Computed values

rhombohedral caesium germanium bromide was studied in r²SCAN, where its volume equals 37 Å³ per atom.

ZnTa2O6 [P42/mnm] was studied in r2SCAN+D4, where its static permittivity equals 38. Experimentally, ZnTa2O6 (Pbcn) has a static permittivity of 38 (ceramic, at microwave frequency).